First-principles data

Formula	Symmetry	Method	Result
La12Ir6In	Im-3	DFT (r2SCAN)	ε_2^inter(0.5 eV) 60; ε_2^inter(0.75 eV) 54; ε_2^inter(1 eV) 44; ε_2^inter(1.25 eV) 35; ε_2^inter(1.5 eV) 27; ε_2^inter(2 eV) 17
Cu4(NH3)(CN2)2	P63mc	DFT (r2SCAN)	r2SCAN-calculated gap in the absence of spin-orbit effects 2.10 eV
TaW2	C2/m	DFT (r2SCAN)	ε_2^inter(3 eV) 19; ε_2^inter(5 eV) 18
C12H16K2N12O16Zn	C2/m	r2SCAN+rVV10	VB1–VB2 splitting 0.01 eV
β-BaZn2As2	-	DFT (r2SCAN)	compression modulus 55 GPa
YMnGe	Pnma	DFT (r2SCAN)	Y 4d electron count per atom (filled states) 2.2; occupied Y 4d band center relative to the Fermi level -2.20 eV; Mn 3d electron count per atom (filled states) 5.5; occupied Mn 3d band center relative to the Fermi level -3.29 eV; Ge 4s electron count per atom (filled states) 1.4; occupied Ge 4s band center relative to the Fermi level -9.04 eV
Ba2Rh5Ga4	Fmmm	DFT (r2SCAN)	ε_2^inter(3 eV) 9.9; ε_2^inter(5 eV) 5.0
NpPt5Si	P4/mmm	DFT (r2SCAN)	electronic DOS at the Fermi energy 0.41 per eV per atom